Computed values

Q: What does PBE0-D3(BJ) give for the gas-phase reaction ZrCp2Cl2 → ZrCp2Cl + Cl (remark: not checked against measurements)?
A: The ΔH_298K of reaction is 420.7 kJ/mol and the entropy change on reaction at a temperature of 298 K and a pressure of 1 bar is 145 J/(mol K).

Task: estimate the r2SCAN+rVV10 result for a rearranged form of bare β-Ga2O3(010), after adsorbing 7.3 HF per nm² (1.37 nm² cell) (remark: a rebuilt layer, which a real surface needn't reach).
Answer: ⟨q_Bader⟩, added H, CN_O = 1 0.66 e and mean H-O bond length for added H bonded to 1 O 0.982 Å

Task: estimate the r2SCAN with HSE06 band edges result for interstitial Cl in ceria (CeO2) (Fm-3m) (remark: a lower state may be missing; r2SCAN misplaces the host's 4f levels; an unsure finite-size correction; the host's gap may be too narrow).
Answer: (5+/3+) charge transition level above the VBM 0.50 eV and (5+/3+) charge transition level below the CBM 3.12 eV

Task: estimate the r2SCAN+rVV10 result for monoclinic (P21/c) HfO2 with Sc on 6.25% of the cation sites and compensating vacancies on 1.56% of the O sites (clamped to the polar phase's (111) plane at -3% biaxial strain, in its own lowest orientation, one quasi-random Hf30Sc2O63 cell) (remark: not checked against measurements; the monoclinic phase is strongly distorted).
Answer: one third of the trace of the static dielectric tensor at fixed strain 19.3, clamped out-of-plane static permittivity, long axis ≈55° and twofold axis ≈55° from the film normal, normal within its acute angle 18.5, mean electronic dielectric constant 4.55, lowest principal low-frequency permittivity at constant strain, electronic plus ionic 15.1, middle principal static relative permittivity at fixed strain 18.7 and ε_max^S (static, largest principal value) 24.0